First-principles data

Calculations on gaseous BCl3(PH3) (name: trichloro(phosphine)boron) with G0W0@ωB97X-D3(BJ)//ωB97X-D3(BJ) (remark: not checked against measurements) yield an electron binding energy of occupied level 8, numbered downward from the highest with degenerate levels taken together of 23.3 eV, an electron binding energy of occupied level 9, numbered downward from the highest with degenerate levels taken together of 24.5 eV and an electron binding energy of occupied level 10, numbered downward from the highest with degenerate levels taken together of 25.9 eV.